Computed values

We ran DFT-HSE06 on Cr4Mg in P-1 and found that its density of states N(E) averaged over approximately EF ± 0.4 eV is 0.468 states/eV per atom.
When La3Y3InGa2Ge3 in C2 (+3% biaxial strain in the (001) plane, other dimensions held) is calculated with DFT-r2SCAN, the density of states N(E) averaged over approximately EF ± 0.4 eV is 0.699 states/eV per atom, the strain energy Es is 22.32 meV/atom and the avg. in-plane stress (+ = tension) is 4.182 GPa.
When the Mg-Cd-In-Bi compound MgCd3In2Bi2 in Fmmm is calculated with DFT-HSE06, the density of states N(E) averaged over approximately EF ± 0.4 eV is 0.352 states/eV per atom.
When Y6AsPSe4 in C2/m is calculated with HSE12s, the density of states N(E) averaged over approximately EF ± 0.4 eV is 0.358 states/eV per atom and the ΔE_mix vs. P-3m1 Y3PSe2 and P-3m1 Y3AsSe2 is 0.460 meV/atom.
When the Mg-Cd-Pd-Zn compound MgCd2Pd3Zn2 in Immm is calculated with DFT-r2SCAN, the density of states N(E) averaged over approximately EF ± 0.4 eV is 0.261 states/eV per atom, the Γ-point frequency of the computational cell's topmost phonon branch is 261.7 cm^-1 and the ΔE_mix vs. Immm Mg3Pd3Zn2 and Immm Cd3Pd3Zn2 is 1.180 meV/atom.
When the Ag-Au-In compound Ag3AuIn8 in Pm-3m is calculated with DFT (LDA), the density of states N(E) averaged over approximately EF ± 0.4 eV is 0.332 states/eV per atom, the Voigt–Reuss–Hill shear modulus is 14.52 GPa, the E_VRH is 40.72 GPa, the ΔE_mix vs. Fm-3m AuIn2 and Fm-3m AgIn2 is 0.426 meV/atom, the Hill-averaged Poisson ratio is 0.402 and the vL (polycrystal) is 3.166 km/s.
When the Ta-Nb-Mo compound Ta2NbMo3 in P4/mmm is calculated with LDA (VWN), the density of states N(E) averaged over approximately EF ± 0.4 eV is 0.727 states/eV per atom.
When W2InGaO8 (tungsten indium gallium oxide) in Imm2 (external pressure of 6 GPa) is calculated with DFT-r2SCAN, the density of states N(E) averaged over approximately EF ± 0.4 eV is 0.434 states/eV per atom.
We ran optPBE-vdW on Cu2GeS3 in Imm2 and found that its density of states N(E) averaged over approximately EF ± 0.4 eV is 0.186 states/eV per atom.
We ran TPSS on HfRu4VN6 (hafnium ruthenium vanadium nitride) in P3m1 and found that its density of states N(E) averaged over approximately EF ± 0.4 eV is 0.509 states/eV per atom.
We ran DFT-PBEsol on the Zr-Nb-Al-Ga compound Zr4Nb4AlGa3 in Amm2 and found that its density of states N(E) averaged over approximately EF ± 0.4 eV is 0.780 states/eV per atom and its Γ-point frequency of the computational cell's topmost phonon branch is 338.7 cm^-1.
We ran r²SCAN+rVV10 on Al8As3N5 in I-4m2 and found that its density of states N(E) averaged over approximately EF ± 0.4 eV is 0.146 states/eV per atom.
We ran HSEsol+SOC on Al4Ga2N5P in P3m1 (ε_biax = +0.75% in the (11-20) plane) and found that its density of states N(E) averaged over approximately EF ± 0.4 eV is 0.035 states/eV per atom, its strain energy Es is 1.338 meV/atom and its avg. in-plane stress (+ = tension) is 2.568 GPa.
When the Ir-Rh-Pt compound IrRhPt10 in I4/mmm (external pressure of 1.5 GPa) is calculated with LDA (VWN), the density of states N(E) averaged over approximately EF ± 0.4 eV is 1.475 states/eV per atom.
When the V-Cr-Ni compound VCrNi8 in P4/m is calculated with DFT (LDA), the density of states N(E) averaged over approximately EF ± 0.4 eV is 1.278 states/eV per atom and the ΔE_mix vs. I4/m VNi4 and I4/m CrNi4 is -1.213 meV/atom.
When Al5InAs6 (aluminum indium arsenide) in P-31m is calculated with BEEF-vdW, the density of states N(E) averaged over approximately EF ± 0.4 eV is 0.343 states/eV per atom.
When Nb4Si3GeS4 in I-42m is calculated with DFT (LDA), the density of states N(E) averaged over approximately EF ± 0.4 eV is 0.473 states/eV per atom.
When the Pt-Zn compound PtZn3 in P4/mmm is calculated with DFT-PBEsol, the density of states N(E) averaged over approximately EF ± 0.4 eV is 0.277 states/eV per atom and the Γ-point frequency of the computational cell's topmost phonon branch is 190.7 cm^-1.
We ran WC on CaCdCu4O6 (calcium cadmium copper oxide) in Pmm2 and found that its density of states N(E) averaged over approximately EF ± 0.4 eV is 0.291 states/eV per atom.
We ran DFT-r2SCAN on Pt2WSnS4Se4 in C2/m and found that its density of states N(E) averaged over approximately EF ± 0.4 eV is 0.276 states/eV per atom.
When Co3InC (cobalt indium carbide) in Pm-3m is calculated with HSE12s, the density of states N(E) averaged over approximately EF ± 0.4 eV is 0.408 states/eV per atom.
We ran DFT (LDA) on Hf3Se4Te2 in C2/m and found that its density of states N(E) averaged over approximately EF ± 0.4 eV is 0.203 states/eV per atom.
When ZnTa3B8 (zinc tantalum boride) in P6/mmm (same cell size and shape as MgTa3B8) is calculated with HISS+SOC, the density of states N(E) averaged over approximately EF ± 0.4 eV is 0.194 states/eV per atom.
When Rh2GaSi2 (rhodium gallium silicide) in C2/m is calculated with DFT-r2SCAN, the density of states N(E) averaged over approximately EF ± 0.4 eV is 0.240 states/eV per atom and the Γ-point frequency of the computational cell's topmost phonon branch is 399.1 cm^-1.